Crystal  System  Functional  Remark  Result
the reaction H2O2* → 2 OH* on Mo(110) precovered with 1.7 PhEt per nm²  1.75 nm² cell, PhEt: ethylbenzene  harmonic transition-state theory on optB88-vdW//rev-vdW-DF2  the same calculation in rev-vdW-DF2 missed its lab check on clean surfaces' barriers; the search may have missed a lower arrangement of the layer; no saddle, as the path falls straight to the products; may be too fast, as any rise to the separated fragments isn't counted; a reactant or product has no intact minimum  base-10 logarithm of the per-site reverse rate constant in s⁻¹ at 300 °C and unit coverages -31.9
reaction Ni(tmeda)Cl2* → Ni(CH3N(CH2)CH2CH2N(CH3)CH3)Cl2* + H* on Al/Ni-terminated NiAl(110)  tmeda: tetramethylethylenediamine  harmonic transition-state theory on rev-vdW-DF2  this method missed its lab check on barriers; the barrier may be too low, as DFT didn't follow the whole path  base-10 logarithm of the per-site reverse rate constant in s⁻¹ at 300 °C and unit coverages -2.1
loss of adsorbed cyclo[CH₂CH₂CHCHCH₂CHCHCH] from adsorbed Ir(cyclo[CH₂CH₂CHCHCH₂CHCHCH])(EtCp), leaving adsorbed Ir(EtCp), on Ir(100)  -  harmonic transition-state theory on rev-vdW-DF2  this method missed its lab check on barriers; DFT didn't follow the whole path  base-10 logarithm of the per-site reverse rate constant in s⁻¹ at 300 °C and unit coverages -8.3
the reaction SiHCl3* → SiCl3* + H* on Si-terminated tetragonal MoSi2(112) precovered with 16.9 F per nm²  1.24 nm² cell  harmonic transition-state theory on r2SCAN+rVV10//rev-vdW-DF2  the same calculation in rev-vdW-DF2 missed its lab check on clean surfaces' barriers; the surface itself rearranges; the layer rearranges into a higher form than its reference, and a lower one may exist; the layer has a lower arrangement that the search missed; may include a further rebuilding of the surface; further bonds break past the saddle  base-10 logarithm of the per-site reverse rate constant in s⁻¹ at 300 °C and unit coverages -9.7
CH₃C(C)O(ads) → CH₃CC(ads) + O(ads) on RhSi(011) (MnP structure, b < a < c), Si termination, Si precoverage 15.2 nm⁻²  1.58 nm² surface supercell  harmonic transition-state theory on RPBE//rev-vdW-DF2  the barrier may be too high, as the path starts above the reactants' lowest state; the surface itself rearranges  base-10 logarithm of the per-site reverse rate constant in s⁻¹ at 300 °C and unit coverages -4.4
the reaction Rh(CH2CHCH2)(CO)2* → Rh(CH2CHCH2)(CO)* + CO* on Al/Rh-terminated RhAl(110) precovered with 4.0 Al(CH3) per nm²  1.01 nm² cell  harmonic transition-state theory on RPBE//rev-vdW-DF2  -  base-10 logarithm of the per-site reverse rate constant in s⁻¹ at 300 °C and unit coverages 1.3; log10 γ (reaction probability per gas-phase collision with the surface, no blocking by the layer, 300 °C) -3.6
reaction Mo(N(CH3)2)4(NH3)* → Mo(N(CH3)2)3(NH3)* + N(CH3)2* on Mo/N-terminated β-Mo2N(001)  -  harmonic transition-state theory on r2SCAN+rVV10//rev-vdW-DF2  the same calculation in rev-vdW-DF2 missed its lab check on barriers; only an estimate, as no saddle converged  base-10 logarithm of the per-site reverse rate constant in s⁻¹ at 300 °C and unit coverages -0.7
elementary step SiCl₄* → SiCl₃* + Cl* on the Si termination of tetragonal WSi₂(112) at 2.4 nm⁻² O precoverage  1.24 nm² surface supercell  harmonic transition-state theory on optB88-vdW//rev-vdW-DF2  the same calculation in rev-vdW-DF2 missed its lab check on clean surfaces' barriers; the surface itself rearranges; the layer has a lower arrangement that the search missed; counts from the reactant's rearranged layer; the top may be too high, as its layer is in a higher form than the reactant's  base-10 logarithm of the per-site reverse rate constant in s⁻¹ at 300 °C and unit coverages -10.8
reaction W((CH3)3CN)* → W(CH3C(CH2)(CH3)N)* + H* on W(110)  -  harmonic transition-state theory on optB88-vdW//rev-vdW-DF2  the same calculation in rev-vdW-DF2 missed its lab check on barriers; the barrier may be too low, as DFT didn't follow the whole path  base-10 logarithm of the per-site reverse rate constant in s⁻¹ at 300 °C and unit coverages 4.4
surface reaction C₂H₂(a) → 2 CH(a) on Si-terminated Mo₃Si (110) precovered with 17.7 Si per square nanometre  1.35 nm² surface supercell  harmonic transition-state theory on optB88-vdW//rev-vdW-DF2  the same calculation in rev-vdW-DF2 missed its lab check on clean surfaces' barriers; the surface itself rearranges; an adsorbed state may be short-lived; the search may have missed a lower arrangement of the layer; the barrier may be too low, as DFT didn't follow the whole path  base-10 logarithm of the per-site reverse rate constant in s⁻¹ at 300 °C and unit coverages -0.2
SiH₂I₂* → SiH₂I* + I* elementary reaction on Si-terminated IrSi ((011) facet, axes b < a < c) with an Ir precoverage of 19.1 per nm²  1.57 nm² surface supercell  harmonic transition-state theory on RPBE//rev-vdW-DF2  the surface itself rearranges; an adsorbed state may be short-lived; the saddle is mainly another motion than the bond's breaking  base-10 logarithm of the per-site reverse rate constant in s⁻¹ at 300 °C and unit coverages -6.2
reaction Hf(CH3O)(MeCp)2(NH)* → Hf(MeCp)2(NH)* + CH3O* on Hf/N-terminated HfN(100)  -  harmonic transition-state theory on r2SCAN+rVV10//rev-vdW-DF2  the same calculation in rev-vdW-DF2 missed its lab check on barriers; an adsorbate's ring lies on the surface, and has nearly left its metal; the barrier may be too low, as DFT didn't follow the whole path  base-10 logarithm of the per-site reverse rate constant in s⁻¹ at 300 °C and unit coverages -3.6
the reaction SiH2I2* → SiH2I* + I* on Co/Si-terminated CoSi(100) precovered with 0.6 iPr-dad per nm²  1.56 nm² cell, iPr-dad: 1,4-diisopropyl-1,4-diazabutadiene  harmonic transition-state theory on optB88-vdW//rev-vdW-DF2  the same calculation in rev-vdW-DF2 missed its lab check on clean surfaces' barriers  base-10 logarithm of the per-site reverse rate constant in s⁻¹ at 300 °C and unit coverages 6.3; log10 γ (reaction probability per gas-phase collision with the surface, no blocking by the layer, 300 °C) 0.0
Si₃H₈(ads) → SiH₃SiHSiH₃(ads) + H(ads) on iPr-dad-precovered (0.6 nm⁻²) Ni/Si-terminated NiSi(111)  1.54 nm² cell, iPr-dad: 1,4-diisopropyl-1,4-diazabutadiene  harmonic transition-state theory on optB88-vdW//rev-vdW-DF2  the same calculation in rev-vdW-DF2 missed its lab check on clean surfaces' barriers; getting through the layer probably has a higher barrier; no saddle, as the path falls straight to the products  base-10 logarithm of the per-site reverse rate constant in s⁻¹ at 300 °C and unit coverages 0.7; log10 γ (reaction probability per gas-phase collision with the surface, no blocking by the layer, 300 °C) 0.0
elementary step SiI₃OCH(CH₃)₂* → CH₃CH(CH₃)O* + SiI₃* over Si/Ti-terminated C54-TiSi₂(131) with lattice axes ordered a < b < c  -  harmonic transition-state theory on optB88-vdW//rev-vdW-DF2  the same calculation in rev-vdW-DF2 missed its lab check on barriers; it probably has a faster way to split  base-10 logarithm of the per-site reverse rate constant in s⁻¹ at 300 °C and unit coverages -0.3; log₁₀ of the surface reaction probability per collision from the gas phase at 300 °C 0.0
the reaction H2* → 2 H* on Rh(211) precovered with 2.2 (MeCp) per nm²  1.78 nm² cell  harmonic transition-state theory on optB88-vdW//rev-vdW-DF2  the same calculation in rev-vdW-DF2 missed its lab check on clean surfaces' barriers; no saddle, as the path falls straight to the products  base-10 logarithm of the per-site reverse rate constant in s⁻¹ at 300 °C and unit coverages 8.0